Calculated properties

We ran r²SCAN on Zr5PdSb3 (P63/mcm) and found that its ratio of the density of states at the Fermi level to its mean on the fuller side is 0.87 and its mean density of states on the fuller side is 0.69 per eV per atom.

We ran r²SCAN on Rb₃IO₅ (Cmcm, orthorhombic) and found that its density is 4.40 g/cm³, its energy above competing phases is -51 meV/atom and its cohesive energy is 3.20 eV/atom.

When potassium metasilicate (Cmc2₁, orthorhombic) is calculated with GGA-PBE, the net moment is 0.0 μB/atom.

When K₃La₃Sb₄ (I4̄3d, cubic) is calculated with r²SCAN+rVV10, the volume is 41 Å³/atom.

When YMn₂ReO₆ (P2₁, monoclinic) is calculated with r²SCAN, the volume is 11 Å³/atom.

We ran r²SCAN+U on Mn3Pd2F10 (P42/mnm) and found that its energy of formation is -2.3 eV/atom.

When NiBeSi (Pnma) (no spin) is calculated with GGA-PBE, the energy of formation is -0.3 eV/atom.

We ran DD-RSH-CAM with spin-orbit coupling on Ca2AsCl (R-3m) and found that its calculated excess of the least direct gap over the band gap by DD-RSH-CAM is 0.00 eV.